Computed values

Crystal & Space group & Case & Functional & Remark & Result \\
\hline
Pd3TlH & Pm-3m & r2SCAN structure & r2SCAN + Boltzmann transport with a constant mean free path & this method missed its lab check; the mean Hall coefficient's sign depends on the scattering that is assumed; the bands' parts of the mean Hall coefficient nearly cancel, so unequal scattering could change even its sign & ordinary low-field Hall coefficient RH at 295 K (negative for electrons) 0.740 ×10⁻¹⁰ m³/C \\
HfNi3 & P63/mmc & DFT-r2SCAN optimised crystal structure & PBEsol + Boltzmann transport with a constant relaxation time & the same calculation in r2SCAN missed its lab check on Hall coefficients for a constant mean free path; the mean Hall coefficient's sign depends on the scattering that is assumed; so anisotropic that a polycrystal's value can lie far from the mean & ordinary low-field Hall coefficient RH for B ∥ a at 295 K (negative for electrons) 22.1 ×10⁻¹⁰ m³/C; ordinary weak-field Hall coefficient at 295 K with the field along the c axis (negative for electron-like carriers) 45.0 ×10⁻¹⁰ m³/C; ordinary RH at 295 K (low-field limit, directional average, negative if electron-like) 29.7 ×10⁻¹⁰ m³/C \\
LaIrGe3 & I4mm & DFT-r2SCAN optimised crystal structure & LAK + Boltzmann transport with a constant mean free path & the same calculation in r2SCAN missed its lab check & ordinary low-field Hall coefficient RH for B ∥ a at 295 K (negative for electrons) 1.76 ×10⁻¹⁰ m³/C; ordinary weak-field Hall coefficient at 295 K with the field along the c axis (negative for electron-like carriers) 1.27 ×10⁻¹⁰ m³/C; ordinary RH at 295 K (low-field limit, directional average, negative if electron-like) 1.59 ×10⁻¹⁰ m³/C \\
Li4Ba3Sn8 & C2/m & r2SCAN-optimized geometry with lattice parameters b < c < a & LAK + Boltzmann transport with a constant relaxation time & the same calculation in r2SCAN missed its lab check on Hall coefficients for a constant mean free path; a component's sign depends on the scattering that is assumed; so anisotropic that a polycrystal's value can lie far from the mean & ordinary RH at 295 K (low-field limit, directional average, negative if electron-like) -12.0 ×10⁻¹⁰ m³/C \\
Pt5InAs & P4/mmm & DFT-r2SCAN optimised crystal structure & r2SCAN + spin-orbit coupling + Boltzmann transport with a constant mean free path & the same calculation in r2SCAN missed its lab check; a component's sign depends on the scattering that is assumed & ordinary low-field Hall coefficient RH for B ∥ a at 295 K (negative for electrons) -1.85 ×10⁻¹⁰ m³/C; ordinary weak-field Hall coefficient at 295 K with the field along the c axis (negative for electron-like carriers) 1.33 ×10⁻¹⁰ m³/C; ordinary RH at 295 K (low-field limit, directional average, negative if electron-like) -0.790 ×10⁻¹⁰ m³/C \\
YNi4As2 & P42/mnm & DFT-r2SCAN optimised crystal structure & PBEsol + Boltzmann transport with a constant relaxation time & the same calculation in r2SCAN missed its lab check on Hall coefficients for a constant mean free path; a component's sign depends on the scattering that is assumed & ordinary low-field Hall coefficient RH for B ∥ a at 295 K (negative for electrons) 2.20 ×10⁻¹⁰ m³/C; ordinary weak-field Hall coefficient at 295 K with the field along the c axis (negative for electron-like carriers) 7.66 ×10⁻¹⁰ m³/C; ordinary RH at 295 K (low-field limit, directional average, negative if electron-like) 4.02 ×10⁻¹⁰ m³/C \\
HfRhSi & Pnma & r2SCAN structure, axes b < a < c & r2SCAN + Boltzmann transport with a constant relaxation time & this method missed its lab check on Hall coefficients for a constant mean free path; a component's sign depends on the scattering that is assumed & ordinary low-field Hall coefficient RH for B ∥ a at 295 K (negative for electrons) 0.151 ×10⁻¹⁰ m³/C; low-field Hall coefficient R0 for H ∥ b at T = 295 K 2.93 ×10⁻¹⁰ m³/C; ordinary weak-field Hall coefficient at 295 K with the field along the c axis (negative for electron-like carriers) 1.14 ×10⁻¹⁰ m³/C; ordinary RH at 295 K (low-field limit, directional average, negative if electron-like) 1.41 ×10⁻¹⁰ m³/C \\
ScAuSi & P-6m2 & DFT-r2SCAN optimised crystal structure & LAK + Boltzmann transport with a constant mean free path & the same calculation in r2SCAN missed its lab check; a component's sign depends on the scattering that is assumed & ordinary low-field Hall coefficient RH for B ∥ a at 295 K (negative for electrons) -30.7 ×10⁻¹⁰ m³/C; ordinary weak-field Hall coefficient at 295 K with the field along the c axis (negative for electron-like carriers) 63.5 ×10⁻¹⁰ m³/C; ordinary RH at 295 K (low-field limit, directional average, negative if electron-like) 0.732 ×10⁻¹⁰ m³/C \\
BaRu2Ge2 & Fddd & r²SCAN geometry, a < b < c setting & r2SCAN + spin-orbit coupling + Boltzmann transport with a constant relaxation time & the same calculation in r2SCAN missed its lab check on Hall coefficients for a constant mean free path; the mean Hall coefficient's sign depends on the scattering that is assumed; so anisotropic that a polycrystal's value can lie far from the mean & ordinary low-field Hall coefficient RH for B ∥ a at 295 K (negative for electrons) 14.5 ×10⁻¹⁰ m³/C; low-field Hall coefficient R0 for H ∥ b at T = 295 K -7.03 ×10⁻¹⁰ m³/C; ordinary weak-field Hall coefficient at 295 K with the field along the c axis (negative for electron-like carriers) -29.5 ×10⁻¹⁰ m³/C; ordinary RH at 295 K (low-field limit, directional average, negative if electron-like) -7.36 ×10⁻¹⁰ m³/C \\
KNb4O5F & P4/mmm & DFT-r2SCAN optimised crystal structure & LAK + Boltzmann transport with a constant mean free path & the same calculation in r2SCAN missed its lab check; a component's sign depends on the scattering that is assumed; so anisotropic that a polycrystal's value can lie far from the mean & ordinary low-field Hall coefficient RH for B ∥ a at 295 K (negative for electrons) -3.75 ×10⁻¹⁰ m³/C; ordinary weak-field Hall coefficient at 295 K with the field along the c axis (negative for electron-like carriers) -0.374 ×10⁻¹⁰ m³/C; ordinary RH at 295 K (low-field limit, directional average, negative if electron-like) -2.62 ×10⁻¹⁰ m³/C \\
pyrite-type osmium dioxide & - & DFT-r2SCAN optimised crystal structure & HSE06 + Boltzmann transport with a constant mean free path & the same calculation in r2SCAN missed its lab check & ordinary low-field Hall coefficient RH at 295 K (negative for electrons) 7.08 ×10⁻¹⁰ m³/C \\
ZrW2 & Fd-3m & DFT-r2SCAN optimised crystal structure & HSE06 + Boltzmann transport with a constant relaxation time & the same calculation in r2SCAN missed its lab check on Hall coefficients for a constant mean free path; the mean Hall coefficient's sign depends on the scattering that is assumed & ordinary low-field Hall coefficient RH at 295 K (negative for electrons) 0.621 ×10⁻¹⁰ m³/C \\
YGaI & P-3m1 & DFT-r2SCAN optimised crystal structure & LAK + Boltzmann transport with a constant mean free path & the same calculation in r2SCAN missed its lab check; without dispersion, so weakly bound layers or chains may lie too far apart; so anisotropic that a polycrystal's value can lie far from the mean & ordinary low-field Hall coefficient RH for B ∥ a at 295 K (negative for electrons) 57.8 ×10⁻¹⁰ m³/C; ordinary weak-field Hall coefficient at 295 K with the field along the c axis (negative for electron-like carriers) -77.6 ×10⁻¹⁰ m³/C; ordinary RH at 295 K (low-field limit, directional average, negative if electron-like) 12.7 ×10⁻¹⁰ m³/C \\
TlMo6S8 & R-3 & DFT-r2SCAN optimised crystal structure & r2SCAN + Boltzmann transport with a constant mean free path & this method missed its lab check & ordinary low-field Hall coefficient RH for B ∥ a at 295 K (negative for electrons) -6.48 ×10⁻¹⁰ m³/C; ordinary weak-field Hall coefficient at 295 K with the field along the c axis (negative for electron-like carriers) -4.63 ×10⁻¹⁰ m³/C; ordinary RH at 295 K (low-field limit, directional average, negative if electron-like) -5.86 ×10⁻¹⁰ m³/C \\
A15 Nb3Bi & - & DFT-r2SCAN optimised crystal structure & HSE06 + Boltzmann transport with a constant mean free path & the same calculation in r2SCAN missed its lab check; the mean Hall coefficient's sign depends on the scattering that is assumed & ordinary low-field Hall coefficient RH at 295 K (negative for electrons) 3.47 ×10⁻¹⁰ m³/C \\
LaTiGe3 & P63/mmc & DFT-r2SCAN optimised crystal structure & LAK + Boltzmann transport with a constant relaxation time & the same calculation in r2SCAN missed its lab check on Hall coefficients for a constant mean free path; a component's sign depends on the scattering that is assumed & ordinary low-field Hall coefficient RH for B ∥ a at 295 K (negative for electrons) 0.922 ×10⁻¹⁰ m³/C; ordinary weak-field Hall coefficient at 295 K with the field along the c axis (negative for electron-like carriers) -3.25 ×10⁻¹⁰ m³/C; ordinary RH at 295 K (low-field limit, directional average, negative if electron-like) -0.470 ×10⁻¹⁰ m³/C \\